Crystal, Space group, System, Theory, Remark, Result, experiment
Hf2Co21B6, Fm-3m, -, r2SCAN meta-GGA, -, highest magnetic moment on any atom 2.13 Bohr magnetons; saturation magnetization 1.10 T; magnitude of the spin polarisation P at the Fermi energy 61 %; energetic preference for ferromagnetism over the lowest-lying alternative ordering 20 meV per magnetic atom, -
hexagonal AgPt, No. 187, face: (0 0 1), r2SCAN meta-GGA, -, Wulff-averaged surface energy 1.39 J m⁻²; percentage of total facet area from the dominant form in the equilibrium morphology 33 %; flatness of the minimum-surface-energy crystal shape 1.02; elongation of the equilibrium crystal shape 1; Wulff shape sphericity Ψ 0.95; 5 nm particle formation energy 0.106 eV atom⁻¹, -
Ni2Zn14Si17P31, P2, -, r2SCANh, -, calculated bandgap energy 0.57 eV, -
monoclinic AlBeZnLiS4, No. 7, -, r2SCAN meta-GGA, -, DOS effective mass of electrons mde 0.41 m₀; valence-band DOS effective mass 1.89 m₀; closest approach in energy of the next band to the lowest conduction band in the vicinity of the CBM 0.37 eV; electron effective mass in the lightest direction 0.25 m₀; heaviest principal electron mass 0.59 m₀; smallest principal effective mass of holes 1.18 m₀, -
(0001)-oriented rhombohedral V3FeMn2O8 surface, No. 160, -, RPBE, -, E_ads(O) from RPBE 0.46 eV; adsorption energy of CO calculated with the RPBE functional -2.02 eV; RPBE adsorption energy difference ΔE_O − ΔE_CO 2.48 eV, -
(1 0 1)-oriented orthorhombic CaSr2F6 surface, No. 71, -, r2SCAN+rVV10, -, ionisation energy 8.20 eV, -
(0 1 0)-oriented orthorhombic SrBaLi2Sb2 surface, No. 26, -, r2SCAN meta-GGA, -, E_surf 0.61 J m⁻², -
tetragonal Al4GaZn8Ag3Te16, No. 115, -, HSEsol, -, calculated bandgap energy 0.00 eV, -
trigonal HgNbTiB3, No. 164, -, r2SCAN meta-GGA, -, calculated bandgap energy 0.00 eV, -
(0 0 1)-oriented monoclinic HfMgLaSrO5F surface, No. 4, -, r2SCAN meta-GGA, may be polar, E_surf 1.66 J m⁻², -
triclinic Bi16Ge3Si9O49, No. 1, -, "derived from HSE06, and from the study of self-trapping (r2SCAN, with the carrier's self-interaction removed), with any spin-orbit correction", -, calculated band gap (including any spin-orbit correction) minus the self-trapped hole level depth 1.40 eV, -
rhombohedral La2O6, No. 167, -, r2SCAN meta-GGA, -, shear modulus 45 GPa; Young's modulus E 118 GPa, -
Cr4C3N, P-6m2, -, r2SCAN meta-GGA, -, magnetic moment per atom 0.00 μ_B/atom, -
orthorhombic In4Zn5As4Te5, No. 44, -, r2SCAN+rVV10, -, magnetic moment per atom 0.00 μ_B/atom, -
tetragonal Bi3Ba5O, No. 140, -, r2SCAN+rVV10, -, elongation of the equilibrium crystal shape 1.07; flatness of the minimum-surface-energy crystal shape 1; percentage of total facet area from the dominant form in the equilibrium morphology 27 %; Wulff-averaged surface energy 0.58 J m⁻²; 5 nm particle formation energy -1.412 eV atom⁻¹; Wulff shape sphericity Ψ 0.95, -
CuAl3P2Se2, P-4m2, -, "HSE06 with spin-orbit coupling where it matters, at 300 K", -, HSE06 hole DOS mass 1.46 m₀, -
(1 0 0)-oriented tetragonal TaCu5Sm2Ba4O14 surface, No. 127, -, r2SCAN meta-GGA, -, E_surf 1.19 J m⁻², -
tetragonal AlPd5Ni4Ti2, No. 123, "neutral Ti vacancy, Ti-rich growth conditions", DFT-LDA, -, formation enthalpy 4.25 eV, -
monoclinic In3CuSe5, No. 6, -, r2SCAN+rVV10, -, crystal density 5.68 g cm⁻³; formation energy ΔEcp relative to the most competing phases 0 meV atom⁻¹; cohesive energy of the solid 3.46 eV atom⁻¹, -
rhombohedral GeSb2Se4, No. 160, -, r2SCAN+D4, -, incompressibility 33 GPa, -
La23GdCu7MnO48, Cm, -, r2SCAN+U, -, atomic volume 14.8 Å³ per atom, -
rhombohedral BST 50/50 (BaSrTi2O6), No. 160, (11-26) facet, r2SCAN meta-GGA, -, E_surf 1.39 J m⁻², -
Heusler InAg2Sm, -, -, r2SCAN meta-GGA, -, shear modulus 27 GPa; Young's modulus E 73 GPa, -
stibiotantalite (TaSbO4), -, -, r2SCAN meta-GGA, -, crystal density 7.49 g cm⁻³; formation energy ΔEcp relative to the most competing phases -35 meV atom⁻¹; cohesive energy of the solid 6.07 eV atom⁻¹, density = 7.46 g/cm³ (stibiotantalite)